formula & space group & system & method & result \\
\hline
Ir (iridium) & Fm-3m, no. 225 & cleavage along a (111) plane decorated with He interstitials, helium sheet concentration 3.91/nm², equivalent to 1 in every 4 primitive planar cells, neutral supercell, split at an interlayer distance of 2.22 Å & r2SCAN & unrelaxed separation energy at an opening displacement of 0.25 Å 0.306 J m⁻²; unrelaxed separation energy at an opening displacement of 0.45 Å 0.736 J m⁻²; unrelaxed separation energy at an opening displacement of 0.65 Å 1.167 J m⁻²; unrelaxed separation energy at an opening displacement of 0.9 Å 1.626 J m⁻²; unrelaxed separation energy at an opening displacement of 1.4 Å 2.240 J m⁻²; unrelaxed separation energy at an opening displacement of 2.2 Å 2.679 J m⁻² \\
BeO (beryllium oxide) & P6$_3$mc, no. 186 & cleavage along the (0001) plane, w-structure, fracture between planes separated by 1.65 Å, exposing Be on one side and O on the opposite side & r2SCAN & unrelaxed separation energy at an opening displacement of 0.15 Å 0.281 J m⁻²; unrelaxed separation energy at an opening displacement of 0.3 Å 0.921 J m⁻²; unrelaxed separation energy at an opening displacement of 0.45 Å 1.723 J m⁻²; unrelaxed separation energy at an opening displacement of 0.6 Å 2.583 J m⁻²; unrelaxed separation energy at an opening displacement of 0.8 Å 3.729 J m⁻²; unrelaxed separation energy at an opening displacement of 1.05 Å 5.073 J m⁻² \\
GaN (gallium nitride) & P6$_3$mc, no. 186 & cleavage along a (10-10) plane decorated with Cu interstitials, hexagonal wurtzite, copper sheet concentration 1.51 atoms per nm² or 1 for every 4 primitive 2D cells, uncharged cell, split between atomic planes spaced 1.84 Å, each surface exposing both Ga and N & r2SCAN & ideal work of separation (rigid, fully separated) 3.901 J m⁻² \\